compound  case  method  remark  result
amorphous form of Ga₂O₃  Ga atom (neighbours O at 1.86, 1.88, 1.89 and 1.92 Å; nearest metal Ga at 2.99 Å; 3.99 Å from the defect) at an O vacancy with one H 3.0 Å away (charge 0; as H on metal; the missing O was bonded to 3 Ga; the metals nearest to the vacant site are Ga at 1.2 Å, Ga at 1.8 Å, Ga at 2.5 Å, Ga at 3.1 Å and Ga at 3.2 Å)  LAK on r2SCAN geometries  not checked against measurements; a learned potential made the glass; the isotropic part lacks core polarization; this form is never the stable one in HSE06  Fermi contact term of the ⁶⁹Ga nucleus 37.3 MHz; principal ⁶⁹Ga hyperfine coupling constant of smallest magnitude 35.0 MHz; intermediate-magnitude principal value of the ⁶⁹Ga hyperfine tensor 35.8 MHz; largest-magnitude ⁶⁹Ga A-tensor principal component 41.1 MHz
amorphous In-Ga oxide (In:Ga = 1:2)  metal with the most spin at an O vacancy (charge +1)  HSE06 on r2SCAN geometries  not checked against measurements; a learned potential made the glass; this method's Ga and In couplings were 30 to 70% too small in two measured radicals; the isotropic part lacks core polarization; such forms are almost never the stable ones; some sites may ionize in a larger cell  maximum Fermi contact coupling A_iso of ⁶⁹Ga over the 21 sites where that is Ga 4036 MHz; 1σ dispersion of A_iso(⁶⁹Ga) among 21 sites where that is Ga 838 MHz
amorphous Ga-Zn oxide (Ga:Zn = 2:1)  Ga atom (neighbours O at 1.87, 1.91 and 1.94 Å; nearest metal Zn at 2.85 Å; 3.33 Å from the defect) with the most spin in its sphere at an O vacancy holding one H (charge 0; as H on metal; the missing O was bonded to 2 Ga and 2 Zn; nearest metals Zn at 1.9 Å, Ga at 2.0 Å, Zn at 2.4 Å, Ga at 2.4 Å and Zn at 3.4 Å)  HSE06 on r2SCAN geometries  not checked against measurements; a learned potential made the glass; it may ionize in a larger cell; this method's Ga and In couplings were 30 to 70% too small in two measured radicals; the isotropic part lacks core polarization; this form is never the stable one in HSE06  Fermi contact term of the ⁶⁹Ga nucleus 3005 MHz; principal ⁶⁹Ga hyperfine coupling constant of smallest magnitude 2948 MHz; intermediate-magnitude principal value of the ⁶⁹Ga hyperfine tensor 2949 MHz; largest-magnitude ⁶⁹Ga A-tensor principal component 3117 MHz
amorphous Ga-Zn oxide (Ga:Zn = 1:1)  Ga atom (neighbours O at 1.80, 1.84, 1.87 and 1.91 Å; nearest metal Zn at 3.09 Å; 4.81 Å from the defect) at an O vacancy holding one H (charge 0; as H on metal; the missing O was bonded to 3 Ga; nearest metals Ga at 1.6 Å, Ga at 2.0 Å, Ga at 2.1 Å, Zn at 3.2 Å and Zn at 3.3 Å)  HSE06 on r2SCAN geometries  not checked against measurements; a learned potential made the glass; it may ionize in a larger cell; this method's Ga and In couplings were 30 to 70% too small in two measured radicals; the isotropic part lacks core polarization; this form is never the stable one in HSE06  Fermi contact term of the ⁶⁹Ga nucleus 31.4 MHz; principal ⁶⁹Ga hyperfine coupling constant of smallest magnitude 29.5 MHz; intermediate-magnitude principal value of the ⁶⁹Ga hyperfine tensor 29.9 MHz; largest-magnitude ⁶⁹Ga A-tensor principal component 34.9 MHz